First-principles data

Compound & Theory & Remark & Allen–Feldman (AF) thermal conductivity at T = 300 K [W/(m·K)] & Thermal diffusivity at 300 K [mm²/s] \\
\hline
glassy 75SiO$_{2}$–16.9Al$_{2}$O$_{3}$–8.1B$_{2}$O$_{3}$ (mol%) & r²SCAN+rVV10 & a learned potential made the glass; this method failed its lab check; its conductivities tend to be low & 0.893 & 0.502 \\
amorphous Si38Zr36La26 oxide & r²SCAN+rVV10 & a learned potential made the glass; this method failed its lab check; its conductivities tend to be low & 0.736 & 0.341 \\
glassy 48.1Ta$_{2}$O$_{5}$–51.9HfO$_{2}$ (mol%) & r²SCAN+rVV10 & a learned potential made the glass; this method failed its lab check; its conductivities tend to be low & 0.690 & 0.305 \\
glassy 58TiO$_{2}$–13.6Ta$_{2}$O$_{5}$–23.7GeO$_{2}$–4.7Nb$_{2}$O$_{5}$ (mol%) & r²SCAN+rVV10 & a learned potential made the glass; this method failed its lab check; its conductivities tend to be low & 0.834 & 0.362 \\
amorphous As5S50Te45 & r²SCAN+rVV10 & a learned potential made the glass; this method failed its lab check; its conductivities tend to be low & 0.144 & 0.114 \\
glassy Hf$_{0.4}$Si$_{0.34}$Al$_{0.26}$O$_{0.748}$N$_{0.748}$ & r²SCAN+rVV10 & a learned potential made the glass; this method failed its lab check; its conductivities tend to be low & 0.763 & 0.332 \\
glassy 59.5ZrO$_{2}$–19.6Al$_{2}$O$_{3}$–13.9HfO$_{2}$–7Y$_{2}$O$_{3}$ (mol%) & r²SCAN+rVV10 & a learned potential made the glass; this method failed its lab check; its conductivities tend to be low & 0.976 & 0.390 \\
glassy 56.2In$_{2}$O$_{3}$–34.4SnO$_{2}$–9.4ZnO (mol%) & r²SCAN+rVV10 & a learned potential made the glass; this method failed its lab check; its conductivities tend to be low & 0.780 & 0.315 \\